Relaxed structures from a DFT study of P substituting for Al at the coincidence interface of NiAl(110) with two sheets of graphene

They can include metastable forms and reference structures, such as a clean host or a free molecule. Learned potentials proposed many of the starting structures, and made any amorphous part.

A periodic cell (Al53C80Ni54P), relaxed in r2SCAN+rVV10 with the first 58 atoms held:
188
Lattice="8.5725 0 0 0 12.1234 0 -4.1205 0 20.717" pbc="T T T"
C -2.242 1.199 15.523
C -0.816 1.199 15.523
C 2.044 1.199 15.521
C 3.47 1.199 15.521
C -2.959 2.412 15.52
C -0.099 2.412 15.523
C 1.327 2.412 15.523
C 4.187 2.412 15.52
C -2.242 3.624 15.518
C -0.817 3.624 15.521
C 2.045 3.624 15.52
C 3.47 3.624 15.517
C -2.959 4.836 15.518
C -0.098 4.836 15.52
C 1.327 4.836 15.518
C 4.188 4.836 15.517
C -2.242 6.049 15.521
C -0.816 6.049 15.519
C 2.044 6.049 15.517
C 3.47 6.049 15.518
C -2.959 7.262 15.518
C -0.098 7.261 15.52
C 1.327 7.261 15.518
C 4.188 7.262 15.517
C -2.242 8.473 15.518
C -0.817 8.473 15.521
C 2.045 8.473 15.52
C 3.47 8.473 15.517
C -2.959 9.685 15.52
C -0.099 9.686 15.523
C 1.327 9.686 15.523
C 4.187 9.686 15.52
C -2.242 10.898 15.523
C -0.816 10.898 15.523
C 2.044 10.899 15.521
C 3.47 10.899 15.521
C -2.96 12.11 15.522
C -0.098 12.11 15.523
C 1.327 12.11 15.521
C 4.188 12.11 15.52
Al -2.02 2.006 19.077
Al 0.838 2.009 19.075
Al 3.696 2.007 19.075
Al -2.019 6.049 19.073
Al 0.839 6.049 19.079
Al 3.695 6.049 19.073
Al -2.02 10.091 19.077
Al 0.838 10.088 19.075
Al 3.696 10.09 19.075
Ni -3.449 4.03 19.255
Ni -0.593 4.028 19.253
Ni 2.267 4.027 19.254
Ni -3.449 8.068 19.255
Ni -0.593 8.07 19.253
Ni 2.267 8.07 19.254
Ni -3.45 12.11 19.255
Ni -0.588 12.11 19.254
Ni 2.263 12.11 19.255
Ni 0.67 2.008 0.476
Ni 3.531 2.008 0.476
Ni 6.386 2.008 0.477
Al 2.101 4.028 0.451
Al 4.958 4.029 0.45
Al 7.815 4.029 0.451
Ni 0.67 6.049 0.476
Ni 3.53 6.049 0.476
Ni 6.387 6.049 0.472
Al 2.1 8.07 0.452
Al 4.958 8.069 0.451
Al 7.815 8.069 0.451
Ni 0.67 10.09 0.476
Ni 3.531 10.089 0.476
Ni 6.387 10.09 0.477
Al 2.101 12.111 0.453
Al 4.958 12.111 0.453
Al 7.814 12.111 0.452
Al 2.1 2.008 2.485
Al 4.96 2.007 2.488
Al 7.813 2.008 2.488
Ni 0.668 4.03 2.468
Ni 3.533 4.03 2.468
Ni 6.386 4.027 2.469
Al 2.1 6.049 2.481
Al 4.962 6.049 2.485
Al 7.811 6.049 2.485
Ni 0.668 8.068 2.468
Ni 3.533 8.068 2.468
Ni 6.387 8.071 2.469
Al 2.1 10.09 2.485
Al 4.96 10.091 2.488
Al 7.813 10.091 2.488
Ni 0.667 12.111 2.47
Ni 3.533 12.111 2.471
Ni 6.387 12.111 2.473
Ni 0.664 2.013 4.509
Ni 3.536 2.013 4.509
Ni 6.387 1.998 4.523
Al -0.763 4.027 4.504
Al 2.1 4.036 4.491
Al 4.963 4.027 4.504
Ni 0.669 6.049 4.502
Ni 3.531 6.05 4.502
Ni 6.386 6.049 4.521
Al -0.763 8.072 4.504
Al 2.1 8.062 4.491
Al 4.963 8.072 4.504
Ni 0.664 10.086 4.509
Ni 3.537 10.086 4.509
Ni 6.386 10.1 4.523
Al -0.744 12.111 4.513
Al 2.1 12.111 4.492
Al 4.945 12.111 4.513
Al 2.1 2.046 6.478
Ni 0.67 4.031 6.51
Ni 3.531 4.031 6.51
Ni 6.386 4.017 6.526
Al -0.762 6.049 6.535
Al 2.1 6.049 6.53
Al 4.963 6.05 6.535
Ni 0.67 8.068 6.51
Ni 3.53 8.068 6.509
Ni 6.387 8.082 6.526
Al 2.1 10.053 6.478
Ni 6.386 12.111 6.492
Al -0.745 2.001 6.55
Al 4.945 2.001 6.55
Al -0.745 10.098 6.55
Al 4.945 10.098 6.55
Ni 0.733 12.111 6.567
Ni 3.468 12.111 6.568
Ni 6.386 2.01 8.447
Ni 0.658 6.049 8.445
Ni 3.542 6.049 8.444
Ni 6.386 10.089 8.447
Ni 0.764 1.908 8.458
Ni 3.435 1.907 8.458
Ni 6.387 6.05 8.458
Ni 0.765 10.191 8.459
Ni 3.436 10.191 8.458
P 2.1 12.111 8.49
Al -0.739 3.999 8.623
Al 2.1 4.035 8.614
Al 4.939 4 8.623
Al -0.739 8.099 8.623
Al 2.101 8.063 8.613
Al 4.939 8.099 8.623
Al -0.805 12.111 8.605
Al 5.006 12.111 8.607
C -0.891 1.164 12.168
C 0.534 1.164 12.158
C 3.395 1.164 12.159
C 4.82 1.164 12.167
C -1.61 2.376 12.171
C 1.253 2.376 12.162
C 2.677 2.376 12.162
C 5.539 2.376 12.172
C -0.891 3.589 12.172
C 0.534 3.589 12.17
C 3.395 3.588 12.171
C 4.82 3.588 12.172
C -1.609 4.802 12.178
C 1.252 4.801 12.173
C 2.677 4.801 12.173
C 5.539 4.802 12.178
C -0.89 6.013 12.18
C 0.533 6.013 12.175
C 3.396 6.013 12.175
C 4.819 6.013 12.18
C -1.61 7.225 12.178
C 1.252 7.226 12.174
C 2.677 7.226 12.173
C 5.539 7.225 12.178
C -0.891 8.438 12.172
C 0.534 8.438 12.17
C 3.395 8.438 12.171
C 4.82 8.438 12.172
C -1.61 9.651 12.171
C 1.253 9.651 12.162
C 2.677 9.651 12.163
C 5.539 9.651 12.172
C -0.891 10.863 12.168
C 0.534 10.863 12.159
C 3.395 10.863 12.16
C 4.82 10.863 12.168
C -1.609 12.075 12.17
C 1.253 12.075 12.155
C 2.677 12.075 12.155
C 5.539 12.075 12.17

A periodic cell (Al53C80Ni54P), relaxed in r2SCAN+rVV10 with the first 58 atoms held:
188
Lattice="8.5725 0 0 0 12.1234 0 -4.1205 0 20.717" pbc="T T T"
C -2.242 1.199 15.523
C -0.816 1.199 15.523
C 2.044 1.199 15.521
C 3.47 1.199 15.521
C -2.959 2.412 15.52
C -0.099 2.412 15.523
C 1.327 2.412 15.523
C 4.187 2.412 15.52
C -2.242 3.624 15.518
C -0.817 3.624 15.521
C 2.045 3.624 15.52
C 3.47 3.624 15.517
C -2.959 4.836 15.518
C -0.098 4.836 15.52
C 1.327 4.836 15.518
C 4.188 4.836 15.517
C -2.242 6.049 15.521
C -0.816 6.049 15.519
C 2.044 6.049 15.517
C 3.47 6.049 15.518
C -2.959 7.262 15.518
C -0.098 7.261 15.52
C 1.327 7.261 15.518
C 4.188 7.262 15.517
C -2.242 8.473 15.518
C -0.817 8.473 15.521
C 2.045 8.473 15.52
C 3.47 8.473 15.517
C -2.959 9.685 15.52
C -0.099 9.686 15.523
C 1.327 9.686 15.523
C 4.187 9.686 15.52
C -2.242 10.898 15.523
C -0.816 10.898 15.523
C 2.044 10.899 15.521
C 3.47 10.899 15.521
C -2.96 12.11 15.522
C -0.098 12.11 15.523
C 1.327 12.11 15.521
C 4.188 12.11 15.52
Al -2.02 2.006 19.077
Al 0.838 2.009 19.075
Al 3.696 2.007 19.075
Al -2.019 6.049 19.073
Al 0.839 6.049 19.079
Al 3.695 6.049 19.073
Al -2.02 10.091 19.077
Al 0.838 10.088 19.075
Al 3.696 10.09 19.075
Ni -3.449 4.03 19.255
Ni -0.593 4.028 19.253
Ni 2.267 4.027 19.254
Ni -3.449 8.068 19.255
Ni -0.593 8.07 19.253
Ni 2.267 8.07 19.254
Ni -3.45 12.11 19.255
Ni -0.588 12.11 19.254
Ni 2.263 12.11 19.255
Ni 0.671 2.008 0.476
Ni 3.529 2.009 0.476
Ni 6.388 2.009 0.476
Al 2.1 4.029 0.451
Al 4.958 4.028 0.451
Al 7.816 4.029 0.451
Ni 0.672 6.049 0.472
Ni 3.527 6.049 0.476
Ni 6.389 6.049 0.476
Al 2.1 8.07 0.451
Al 4.958 8.07 0.451
Al 7.816 8.069 0.451
Ni 0.672 10.09 0.477
Ni 3.529 10.09 0.476
Ni 6.388 10.089 0.476
Al 2.1 12.111 0.451
Al 4.958 12.111 0.455
Al 7.815 12.111 0.452
Al 2.098 2.008 2.487
Al 4.958 2.009 2.484
Al 7.818 2.008 2.487
Ni 0.672 4.028 2.469
Ni 3.526 4.031 2.467
Ni 6.39 4.031 2.467
Al 2.096 6.05 2.485
Al 4.958 6.05 2.481
Al 7.82 6.05 2.485
Ni 0.672 8.072 2.469
Ni 3.526 8.068 2.468
Ni 6.39 8.068 2.467
Al 2.098 10.091 2.487
Al 4.958 10.091 2.484
Al 7.818 10.091 2.487
Ni 0.672 12.111 2.472
Ni 3.525 12.111 2.47
Ni 6.391 12.111 2.47
Ni 0.672 1.999 4.522
Ni 3.522 2.014 4.508
Ni 6.394 2.013 4.508
Al -0.752 4.027 4.504
Al 2.095 4.027 4.504
Al 4.958 4.037 4.49
Ni 0.672 6.05 4.521
Ni 3.527 6.05 4.502
Ni 6.389 6.05 4.502
Al -0.752 8.073 4.504
Al 2.095 8.073 4.504
Al 4.958 8.063 4.491
Ni 0.672 10.101 4.522
Ni 3.522 10.087 4.508
Ni 6.394 10.087 4.509
Al -0.769 12.112 4.512
Al 2.113 12.112 4.512
Al 4.958 12.112 4.491
Al -0.768 2.002 6.549
Al 2.112 2.003 6.549
Al 4.957 2.046 6.477
Ni 0.671 4.018 6.525
Ni 3.529 4.032 6.509
Ni 6.388 4.031 6.51
Al -0.752 6.051 6.535
Al 2.095 6.05 6.537
Al 4.958 6.05 6.529
Ni 0.672 8.083 6.525
Ni 3.529 8.069 6.509
Ni 6.387 8.07 6.51
Al -0.768 10.098 6.549
Al 2.113 10.098 6.549
Al 4.957 10.054 6.477
Ni 0.673 12.112 6.492
Ni 3.588 12.112 6.566
Ni 6.326 12.112 6.565
Ni 0.673 2.009 8.448
Ni 3.521 6.05 8.444
Ni 6.398 6.05 8.442
Ni 0.673 10.092 8.448
Ni 3.62 1.909 8.456
Ni 6.294 1.912 8.455
Ni 0.668 6.05 8.46
Ni 3.62 10.192 8.457
Ni 6.295 10.188 8.454
P 4.961 12.111 8.484
Al -0.775 4 8.623
Al 2.119 4.003 8.618
Al 4.957 4.034 8.617
Al -0.775 8.1 8.623
Al 2.119 8.097 8.618
Al 4.958 8.066 8.617
Al -0.713 12.112 8.604
Al 2.054 12.112 8.61
C -1.523 0.002 12.161
C 1.338 0.001 12.161
C 2.763 0.001 12.152
C 5.625 0.001 12.157
C -0.804 1.214 12.167
C 0.62 1.214 12.166
C 3.482 1.214 12.155
C 4.906 1.214 12.158
C -1.523 2.426 12.169
C 1.339 2.426 12.17
C 2.763 2.426 12.166
C 5.625 2.425 12.166
C -0.804 3.638 12.174
C 0.62 3.638 12.176
C 3.482 3.638 12.173
C 4.906 3.638 12.17
C -1.523 4.851 12.179
C 1.339 4.851 12.178
C 2.763 4.851 12.177
C 5.625 4.851 12.178
C -0.804 6.063 12.182
C 0.62 6.063 12.178
C 3.482 6.063 12.178
C 4.906 6.063 12.181
C -1.523 7.275 12.179
C 1.339 7.275 12.178
C 2.763 7.275 12.177
C 5.625 7.275 12.179
C -0.804 8.488 12.175
C 0.62 8.488 12.176
C 3.482 8.488 12.173
C 4.907 8.488 12.17
C -1.523 9.701 12.17
C 1.339 9.7 12.171
C 2.763 9.7 12.167
C 5.625 9.701 12.166
C -0.804 10.912 12.167
C 0.62 10.912 12.166
C 3.482 10.912 12.156
C 4.907 10.913 12.158

A periodic cell (Al53C80Ni54P), relaxed in r2SCAN+rVV10 with the first 58 atoms held:
188
Lattice="8.5725 0 0 0 12.1234 0 -4.1205 0 20.717" pbc="T T T"
C -2.242 1.199 15.523
C -0.816 1.199 15.523
C 2.044 1.199 15.521
C 3.47 1.199 15.521
C -2.959 2.412 15.52
C -0.099 2.412 15.523
C 1.327 2.412 15.523
C 4.187 2.412 15.52
C -2.242 3.624 15.518
C -0.817 3.624 15.521
C 2.045 3.624 15.52
C 3.47 3.624 15.517
C -2.959 4.836 15.518
C -0.098 4.836 15.52
C 1.327 4.836 15.518
C 4.188 4.836 15.517
C -2.242 6.049 15.521
C -0.816 6.049 15.519
C 2.044 6.049 15.517
C 3.47 6.049 15.518
C -2.959 7.262 15.518
C -0.098 7.261 15.52
C 1.327 7.261 15.518
C 4.188 7.262 15.517
C -2.242 8.473 15.518
C -0.817 8.473 15.521
C 2.045 8.473 15.52
C 3.47 8.473 15.517
C -2.959 9.685 15.52
C -0.099 9.686 15.523
C 1.327 9.686 15.523
C 4.187 9.686 15.52
C -2.242 10.898 15.523
C -0.816 10.898 15.523
C 2.044 10.899 15.521
C 3.47 10.899 15.521
C -2.96 12.11 15.522
C -0.098 12.11 15.523
C 1.327 12.11 15.521
C 4.188 12.11 15.52
Al -2.02 2.006 19.077
Al 0.838 2.009 19.075
Al 3.696 2.007 19.075
Al -2.019 6.049 19.073
Al 0.839 6.049 19.079
Al 3.695 6.049 19.073
Al -2.02 10.091 19.077
Al 0.838 10.088 19.075
Al 3.696 10.09 19.075
Ni -3.449 4.03 19.255
Ni -0.593 4.028 19.253
Ni 2.267 4.027 19.254
Ni -3.449 8.068 19.255
Ni -0.593 8.07 19.253
Ni 2.267 8.07 19.254
Ni -3.45 12.11 19.255
Ni -0.588 12.11 19.254
Ni 2.263 12.11 19.255
Al 2.103 4.028 0.448
Al 4.955 4.028 0.448
Al 7.815 4.028 0.447
Al 7.816 8.069 0.447
Al 7.815 12.112 0.447
Ni 0.675 2.01 0.469
Ni 3.529 2.007 0.474
Ni 6.382 2.01 0.469
Ni 0.676 6.047 0.469
Ni 6.383 6.047 0.469
Ni 3.529 6.05 0.473
Al 2.104 8.071 0.452
Al 4.954 8.071 0.451
Ni 0.671 10.09 0.484
Ni 3.53 10.09 0.485
Ni 6.387 10.09 0.484
Al 2.104 12.109 0.451
Al 4.954 12.109 0.453
Ni 0.674 8.063 2.45
Ni 6.384 8.062 2.45
Ni 0.674 12.118 2.45
Al 2.105 2.005 2.485
Al 4.953 2.005 2.485
Al 7.815 2.019 2.473
Ni 0.678 4.028 2.457
Ni 3.529 4.029 2.464
Ni 6.38 4.029 2.456
Al 7.816 6.038 2.473
Al 2.105 6.053 2.485
Al 4.953 6.053 2.485
Ni 3.529 8.085 2.48
Al 2.081 10.09 2.507
Al 4.977 10.09 2.507
Al 7.815 10.09 2.498
Ni 3.529 12.096 2.481
Ni 6.384 12.118 2.45
Al -0.757 0.036 4.444
Al -0.758 8.022 4.444
Ni 0.675 2.018 4.508
Ni 3.529 1.994 4.519
Ni 6.383 2.018 4.509
Al -0.757 4.029 4.492
Al 2.107 4.029 4.495
Al 4.951 4.029 4.495
Ni 0.675 6.041 4.509
Ni 6.383 6.04 4.508
Ni 3.528 6.064 4.52
Al 2.083 8.08 4.503
Al 4.974 8.08 4.502
Ni 3.529 10.091 4.503
Al 2.083 12.101 4.502
Al 4.974 12.101 4.503
Ni 0.583 10.09 4.615
Ni 6.475 10.091 4.616
Al -0.757 2.005 6.526
Al 2.086 1.988 6.523
Al 4.97 1.988 6.524
Ni 0.677 4.03 6.506
Ni 3.529 4.03 6.505
Ni 6.38 4.029 6.506
Al -0.757 6.054 6.525
Al 2.086 6.071 6.525
Al 4.971 6.071 6.523
Ni 3.529 8.067 6.5
Ni 0.588 8.152 6.507
Ni 6.47 8.152 6.506
P -0.757 10.091 6.515
Al 2.144 10.091 6.522
Al 4.913 10.091 6.523
Ni 0.588 12.03 6.506
Ni 6.469 12.03 6.506
Ni 3.527 12.116 6.501
Ni 0.572 10.092 8.322
Ni 6.487 10.09 8.321
Ni 0.674 2.01 8.441
Ni 3.527 1.993 8.427
Ni 6.384 2.012 8.44
Ni 0.668 6.049 8.442
Ni 6.386 6.049 8.439
Ni 3.531 6.065 8.428
Ni 3.526 10.092 8.444
Al -0.758 4.029 8.611
Al 2.107 4.032 8.608
Al 4.951 4.029 8.612
Al 2.083 8.083 8.595
Al 4.974 8.086 8.599
Al 2.083 12.098 8.6
Al 4.975 12.098 8.597
Al -0.759 0.037 8.721
Al -0.758 8.024 8.726
C -0.82 1.183 12.183
C 0.604 1.183 12.181
C 3.466 1.183 12.176
C 4.89 1.183 12.178
C -1.539 2.395 12.181
C 1.323 2.395 12.179
C 2.747 2.395 12.177
C 5.61 2.395 12.179
C -0.82 3.607 12.179
C 0.605 3.607 12.179
C 3.466 3.607 12.177
C 4.891 3.607 12.176
C -1.539 4.82 12.18
C 1.323 4.82 12.177
C 2.747 4.82 12.175
C 5.609 4.82 12.179
C -0.82 6.032 12.183
C 0.604 6.032 12.178
C 3.467 6.032 12.175
C 4.89 6.032 12.179
C -1.539 7.244 12.181
C 1.323 7.244 12.178
C 2.748 7.244 12.175
C 5.609 7.244 12.179
C -0.82 8.457 12.179
C 0.605 8.457 12.179
C 3.466 8.457 12.176
C 4.891 8.457 12.175
C -1.539 9.67 12.181
C 1.323 9.669 12.179
C 2.747 9.669 12.176
C 5.61 9.67 12.178
C -0.82 10.881 12.182
C 0.604 10.881 12.18
C 3.466 10.881 12.175
C 4.89 10.881 12.177
C -1.539 12.094 12.181
C 1.323 12.094 12.178
C 2.748 12.094 12.174
C 5.609 12.094 12.178

A periodic cell (Al53C80Ni54P), relaxed in r2SCAN+rVV10 with the first 58 atoms held:
188
Lattice="8.5725 0 0 0 12.1234 0 -4.1205 0 20.717" pbc="T T T"
C -2.242 1.199 15.523
C -0.816 1.199 15.523
C 2.044 1.199 15.521
C 3.47 1.199 15.521
C -2.959 2.412 15.52
C -0.099 2.412 15.523
C 1.327 2.412 15.523
C 4.187 2.412 15.52
C -2.242 3.624 15.518
C -0.817 3.624 15.521
C 2.045 3.624 15.52
C 3.47 3.624 15.517
C -2.959 4.836 15.518
C -0.098 4.836 15.52
C 1.327 4.836 15.518
C 4.188 4.836 15.517
C -2.242 6.049 15.521
C -0.816 6.049 15.519
C 2.044 6.049 15.517
C 3.47 6.049 15.518
C -2.959 7.262 15.518
C -0.098 7.261 15.52
C 1.327 7.261 15.518
C 4.188 7.262 15.517
C -2.242 8.473 15.518
C -0.817 8.473 15.521
C 2.045 8.473 15.52
C 3.47 8.473 15.517
C -2.959 9.685 15.52
C -0.099 9.686 15.523
C 1.327 9.686 15.523
C 4.187 9.686 15.52
C -2.242 10.898 15.523
C -0.816 10.898 15.523
C 2.044 10.899 15.521
C 3.47 10.899 15.521
C -2.96 12.11 15.522
C -0.098 12.11 15.523
C 1.327 12.11 15.521
C 4.188 12.11 15.52
Al -2.02 2.006 19.077
Al 0.838 2.009 19.075
Al 3.696 2.007 19.075
Al -2.019 6.049 19.073
Al 0.839 6.049 19.079
Al 3.695 6.049 19.073
Al -2.02 10.091 19.077
Al 0.838 10.088 19.075
Al 3.696 10.09 19.075
Ni -3.449 4.03 19.255
Ni -0.593 4.028 19.253
Ni 2.267 4.027 19.254
Ni -3.449 8.068 19.255
Ni -0.593 8.07 19.253
Ni 2.267 8.07 19.254
Ni -3.45 12.11 19.255
Ni -0.588 12.11 19.254
Ni 2.263 12.11 19.255
Ni 0.67 2.008 0.476
Ni 3.531 2.009 0.476
Ni 6.386 2.008 0.476
Al 2.101 4.028 0.451
Al 4.958 4.029 0.45
Al 7.815 4.029 0.451
Ni 0.671 6.049 0.476
Ni 3.53 6.049 0.476
Ni 6.388 6.049 0.472
Al 2.1 8.07 0.451
Al 4.958 8.069 0.45
Al 7.815 8.069 0.451
Ni 0.67 10.09 0.476
Ni 3.531 10.089 0.476
Ni 6.387 10.09 0.476
Al 2.101 12.111 0.453
Al 4.958 12.111 0.453
Al 7.814 12.111 0.452
Al 2.1 2.008 2.484
Al 4.96 2.008 2.487
Al 7.813 2.008 2.487
Ni 0.668 4.031 2.467
Ni 3.533 4.031 2.468
Ni 6.386 4.027 2.469
Al 2.1 6.05 2.481
Al 4.962 6.05 2.485
Al 7.812 6.049 2.485
Ni 0.668 8.068 2.468
Ni 3.533 8.068 2.467
Ni 6.387 8.072 2.469
Al 2.101 10.091 2.484
Al 4.96 10.091 2.487
Al 7.813 10.091 2.487
Ni 0.667 12.111 2.47
Ni 3.533 12.111 2.47
Ni 6.387 12.111 2.473
Ni 0.664 2.013 4.508
Ni 3.537 2.013 4.508
Ni 6.387 1.999 4.522
Al -0.762 4.027 4.504
Al 2.101 4.037 4.49
Al 4.963 4.027 4.504
Ni 0.669 6.05 4.502
Ni 3.532 6.05 4.502
Ni 6.387 6.05 4.521
Al -0.762 8.072 4.504
Al 2.101 8.063 4.49
Al 4.963 8.072 4.504
Ni 0.664 10.087 4.508
Ni 3.537 10.087 4.508
Ni 6.387 10.101 4.522
Al -0.744 12.111 4.512
Al 2.1 12.111 4.492
Al 4.946 12.112 4.512
Al -0.745 2.002 6.548
Al 2.1 2.046 6.477
Al 4.946 2.002 6.55
Ni 0.672 4.032 6.509
Ni 3.53 4.031 6.51
Ni 6.386 4.018 6.525
Al -0.762 6.05 6.537
Al 2.101 6.05 6.528
Al 4.963 6.05 6.535
Ni 0.671 8.068 6.509
Ni 3.53 8.069 6.51
Ni 6.386 8.082 6.525
Al -0.745 10.098 6.549
Al 2.1 10.054 6.477
Al 4.947 10.098 6.549
Ni 6.388 12.112 6.492
Ni 0.731 12.112 6.567
Ni 3.468 12.112 6.566
Ni 6.39 2.009 8.448
Ni 0.665 6.05 8.444
Ni 3.54 6.05 8.442
Ni 6.388 10.091 8.448
Ni 0.761 1.909 8.456
Ni 3.436 1.911 8.456
Ni 6.383 6.05 8.46
Ni 0.762 10.193 8.457
Ni 3.438 10.188 8.454
P 2.103 12.112 8.486
Al -0.738 4.003 8.619
Al 2.1 4.034 8.617
Al 4.939 4 8.623
Al -0.738 8.097 8.618
Al 2.1 8.066 8.618
Al 4.939 8.1 8.623
Al -0.804 12.112 8.61
Al 5.002 12.112 8.604
C -2.253 1.145 12.167
C 0.609 1.145 12.157
C 2.033 1.144 12.16
C 4.895 1.145 12.167
C -1.534 2.357 12.171
C -0.11 2.357 12.168
C 2.752 2.356 12.166
C 4.176 2.356 12.17
C -2.253 3.569 12.176
C 0.608 3.569 12.174
C 2.033 3.569 12.172
C 4.895 3.569 12.174
C -1.535 4.781 12.178
C -0.11 4.782 12.178
C 2.752 4.782 12.179
C 4.176 4.782 12.18
C -2.254 5.994 12.179
C 0.609 5.994 12.179
C 2.033 5.994 12.183
C 4.895 5.994 12.183
C -1.535 7.206 12.178
C -0.11 7.206 12.178
C 2.752 7.205 12.179
C 4.176 7.205 12.18
C -2.253 8.418 12.177
C 0.608 8.418 12.174
C 2.033 8.418 12.172
C 4.895 8.418 12.174
C -1.534 9.631 12.17
C -0.11 9.631 12.168
C 2.752 9.631 12.167
C 4.176 9.631 12.17
C -2.253 10.843 12.166
C 0.609 10.843 12.156
C 2.033 10.843 12.16
C 4.895 10.843 12.167
C -1.535 12.055 12.161
C -0.11 12.055 12.154
C 2.751 12.055 12.158
C 4.176 12.055 12.162

A slab (Al53C80Ni54P), relaxed in r2SCAN+rVV10 with the first 58 atoms held:
188
Lattice="8.5725 0 0 0 12.1234 0 0 0 30.2" pbc="T T F"
C 2.044 1.199 9.864
C 3.47 1.199 9.864
C 6.331 1.199 9.865
C 7.757 1.199 9.866
C 1.327 2.412 9.865
C 4.187 2.412 9.863
C 5.614 2.412 9.862
C 8.474 2.412 9.865
C 2.045 3.624 9.863
C 3.47 3.624 9.86
C 6.331 3.624 9.861
C 7.756 3.624 9.864
C 1.327 4.836 9.861
C 4.188 4.836 9.86
C 5.614 4.836 9.861
C 8.475 4.836 9.862
C 2.044 6.049 9.86
C 3.47 6.049 9.861
C 6.331 6.049 9.863
C 7.757 6.049 9.862
C 1.327 7.261 9.861
C 4.188 7.262 9.86
C 5.614 7.262 9.861
C 8.475 7.261 9.862
C 2.045 8.473 9.863
C 3.47 8.473 9.86
C 6.331 8.473 9.861
C 7.756 8.473 9.864
C 1.327 9.686 9.865
C 4.187 9.686 9.863
C 5.614 9.685 9.862
C 8.474 9.686 9.865
C 2.044 10.899 9.864
C 3.47 10.899 9.864
C 6.331 10.898 9.865
C 7.757 10.898 9.866
C 1.327 12.11 9.864
C 4.188 12.11 9.863
C 5.613 12.11 9.865
C 8.475 12.11 9.866
Al 0.838 2.009 13.417
Al 3.696 2.007 13.418
Al 6.553 2.006 13.42
Al 0.839 6.049 13.422
Al 3.695 6.049 13.416
Al 6.554 6.049 13.416
Al 0.838 10.088 13.417
Al 3.696 10.09 13.418
Al 6.553 10.091 13.42
Ni 2.267 4.027 13.597
Ni 5.124 4.03 13.598
Ni 7.98 4.028 13.596
Ni 2.267 8.07 13.597
Ni 5.124 8.068 13.598
Ni 7.98 8.07 13.596
Ni 2.263 12.11 13.598
Ni 5.123 12.11 13.597
Ni 7.985 12.11 13.596
C 0.603 1.17 6.492
C 3.465 1.17 6.492
C 4.889 1.17 6.492
C 7.751 1.17 6.492
C 1.322 2.382 6.492
C 2.746 2.382 6.491
C 5.608 2.382 6.492
C 7.033 2.382 6.492
C 0.603 3.594 6.491
C 3.465 3.595 6.491
C 4.889 3.594 6.491
C 7.751 3.595 6.491
C 1.322 4.807 6.49
C 2.746 4.807 6.49
C 5.608 4.807 6.49
C 7.033 4.807 6.49
C 0.603 6.019 6.49
C 3.465 6.019 6.49
C 4.889 6.019 6.49
C 7.751 6.019 6.49
C 1.322 7.232 6.49
C 2.746 7.231 6.49
C 5.608 7.232 6.49
C 7.033 7.231 6.49
C 0.603 8.444 6.491
C 3.465 8.444 6.49
C 4.889 8.444 6.49
C 7.751 8.444 6.491
C 1.322 9.656 6.491
C 2.746 9.656 6.491
C 5.608 9.656 6.491
C 7.033 9.656 6.491
C 0.603 10.868 6.492
C 3.465 10.869 6.492
C 4.889 10.868 6.492
C 7.751 10.869 6.492
C 1.322 12.081 6.492
C 2.746 12.081 6.492
C 5.608 12.081 6.492
C 7.033 12.081 6.492
Ni 2.266 2.008 15.535
Ni 5.122 2.008 15.534
Ni 7.983 2.008 15.534
Al 0.838 4.029 15.51
Al 3.695 4.029 15.511
Al 6.552 4.027 15.511
Ni 2.267 6.049 15.531
Ni 5.123 6.049 15.535
Ni 7.982 6.048 15.535
Al 0.837 8.069 15.51
Al 3.695 8.069 15.511
Al 6.553 8.07 15.511
Ni 2.266 10.089 15.535
Ni 5.122 10.089 15.534
Ni 7.983 10.089 15.534
Al 0.838 12.11 15.512
Al 3.694 12.11 15.511
Al 6.553 12.11 15.512
Al 0.84 2.007 17.545
Al 3.692 2.007 17.545
Al 6.553 2.007 17.542
Ni 2.266 4.027 17.526
Ni 5.12 4.029 17.526
Ni 7.985 4.03 17.525
Al 0.841 6.048 17.543
Al 3.691 6.049 17.544
Al 6.552 6.048 17.539
Ni 2.266 8.07 17.526
Ni 5.12 8.068 17.525
Ni 7.985 8.068 17.526
Al 0.84 10.09 17.545
Al 3.692 10.09 17.545
Al 6.552 10.09 17.542
Ni 2.266 12.11 17.53
Ni 5.119 12.11 17.526
Ni 7.986 12.11 17.526
Al 6.553 4.035 19.547
Al 6.552 8.061 19.547
Al 6.552 12.11 19.546
Ni 2.266 1.999 19.577
Ni 5.116 2.012 19.562
Ni 7.99 2.012 19.562
Al 0.843 4.026 19.56
Al 3.69 4.026 19.56
Ni 2.266 6.048 19.577
Ni 5.122 6.049 19.559
Ni 7.983 6.048 19.559
Al 0.843 8.07 19.56
Al 3.69 8.071 19.56
Ni 2.266 10.098 19.577
Ni 5.115 10.085 19.563
Ni 7.989 10.085 19.563
Al 0.826 12.11 19.567
Al 3.707 12.11 19.567
Al 6.553 2.043 21.527
Al 6.552 10.053 21.527
Ni 2.266 12.11 21.548
Al 0.826 2 21.602
Al 3.707 2 21.602
Ni 2.267 4.016 21.582
Ni 5.123 4.029 21.567
Ni 7.982 4.029 21.567
Al 0.842 6.048 21.59
Al 3.691 6.048 21.59
Al 6.552 6.048 21.583
Ni 2.266 8.08 21.582
Ni 5.123 8.068 21.567
Ni 7.982 8.068 21.567
Al 0.826 10.097 21.602
Al 3.706 10.096 21.602
Ni 5.181 12.11 21.618
Ni 7.924 12.11 21.618
Ni 5.217 1.907 23.503
Ni 7.89 1.908 23.502
Ni 2.266 2.008 23.498
Ni 2.266 6.048 23.509
Ni 5.113 6.048 23.495
Ni 7.992 6.048 23.494
Ni 2.266 10.089 23.498
Ni 5.215 10.188 23.502
Ni 7.888 10.19 23.503
P 6.553 12.11 23.533
Al 0.819 3.999 23.683
Al 3.714 3.999 23.683
Al 6.553 4.033 23.677
Al 0.819 8.098 23.683
Al 3.713 8.098 23.683
Al 6.552 8.064 23.677
Al 0.884 12.111 23.665
Al 3.649 12.109 23.665
